First-principles data

- isolated system of one neutral helium atom and one neutral arsenic atom, state: lowest found, energy reference: free atoms: scalar-relativistic CCSD(T) (remark: not checked against measurements) interaction energy ΔE_int at 2.2 Å 0.568 eV, interaction energy ΔE_int at 2.4 Å 0.306 eV, interaction energy ΔE_int at 2.6 Å 0.161 eV, interaction energy ΔE_int at 2.8 Å 0.082 eV, interaction energy ΔE_int at 3 Å 0.040 eV
- gaseous Ru(tBu-dad), name: (1,4-di-tert-butyl-1,4-diazabutadiene)ruthenium: PBE0-D3(BJ)//ωB97X-D3(BJ) (remark: not checked against measurements; a ground state's spin is unsure) vertical ionization potential 5.41 eV, adiabatic IE 5.19 eV, electron affinity at the fixed neutral geometry 0.33 eV, AEA 0.47 eV
- gas-phase dissociative ionization e⁻ + GeMe3(SiCl3) → GeMe2(SiCl3)⁺ + CH3 + 2 e⁻: r2SCAN-D4//ωB97X-D3(BJ) (remark: not checked against measurements) minimum energy thermochemically required for the reaction at 0 K 10.00 eV
- methylated amorphous SiO2 with 2.8 Si-CH3/nm² and 1.4 OH/nm² (model of SiOCH), reaction O-[C3H9Si]* + Ta(NMe2)5 → O-Ta(NMe2)4* + [C3H9Si]NMe2 (Ta(NMe2)5 = pentakis(dimethylamido)tantalum) at a full inhibitor layer of (dimethylamino)trimethylsilane (bound by SiMe3(NMe2) + H* → SiC3H9* + C2H7N; 0.7 per nm²), supercell area of 1.45 nm²: optB88-vdW//r2SCAN+rVV10 (remark: not checked against measurements; a higher saddle may lie on the way; from a constrained structure, not a true saddle; one patch of a glass that a learned potential made; the slab may have a lower form) apparent activation energy relative to the separated reactants 1.56 eV, activation barrier from the adsorbed state 2.68 eV